{"formula": "zirconium orthogermanate", "sg": "Cmmm", "xc": "HSEsol", "calculated smallest direct gap [eV]": 3.011}